{"formula": "CdBe4S3Se2", "sg": "R3m, rhombohedral", "xc": "r²SCAN", "a-axis lattice constant [Å]": 3.643, "c-axis lattice parameter [Å]": 45.81, "calculated density [g/cm3]": 3.808, "mean nearest-neighbour distance [Å]": 2.186, "shortest interatomic contact [Å]": 2.073}
{"formula": "Fe7Co", "sg": "Im-3m, cubic", "xc": "PBE", "a-axis lattice constant [Å]": 5.683, "calculated density [g/cm3]": 8.140, "mean nearest-neighbour distance [Å]": 2.461, "mean Co–neighbor distance (8 nearest neighbors) [Å]": 2.461}
{"formula": "SiGe5C6", "sg": "P31m, trigonal", "xc": "GFN1-xTB (tight binding)", "calculated largest gap near EF [eV]": 1.104, "calculated energy gap between occupied and unoccupied states [eV]": 1.104}
{"formula": "tetragonal LaVO4(100) surface", "sg": "I4_1/amd, tetragonal", "case": "3.8 Å slab", "xc": "PBE", "γ_surf [J/m^2]": 0.46}
{"formula": "AlSb", "case": "(110)-cut slab, t ≈ 13 Å, outermost Sb atoms replaced with P", "xc": "PBEsol", "calculated electronic band gap [eV]": 0.52}
{"formula": "Cu3VSeS3", "sg": "R3m, rhombohedral", "xc": "PET-OMat-S (machine-learned potential)", "transverse sound velocity vt of the polycrystalline aggregate [km s⁻¹]": 2.420, "ΘD (elastic) [K]": 293.0}
{"formula": "PdAuIn8", "sg": "C222, orthorhombic", "xc": "PBE", "heat of formation [eV per atom]": -0.16}
{"formula": "Fe2CoNi(100) surface", "sg": "Imm2, orthorhombic", "case": "6.2 Å slab", "xc": "PBE", "γ_surf [J/m^2]": 2.17}